First-principles data

crystal  space group  system  theory  remark  ²⁷Al quadrupolar coupling constant [MHz]
α-Al2O3  R-3c  N on O's site next to Zr on Al's site, charge +1, spin 1/2, about C1 symmetry, nucleus: Al with 5 O at 1.81 to 2.03 Å and 1 N at 1.93 Å, 1.93 Å from the atom with the most spin  r2SCAN on HSE06 geometries  the sign means little, as η is near 1  4.18